Calculated properties

We ran DFT (r2SCAN) on a Ga atom (bonded to 4 O; 2.95 Å from the defect) at interstitial H (charge -1; as a hydroxyl; nearest metals Zn at 2.6 Å, In at 2.7 Å, Ga at 2.7 Å, Zn at 2.8 Å and Ga at 2.9 Å) in low-density a-InGaZnO4 model with ρ = 4.75 g·cm⁻³ (remark: not checked against measurements; a learned potential made the glass; metals trap two of the electrons, and in HSE06 such forms are almost never as stable as charge +1; includes a lasting rearrangement of the glass; without the cell's charged background, about 0.2 eV higher per unit of positive charge; with the core hole its sign may differ) and found that its initial-state Ga 1s binding-energy shift (relative to its element's mean in the defect-free film) is -0.10 eV and its initial-state Ga 1s binding-energy shift (relative to the same atom without the defect) is -0.20 eV.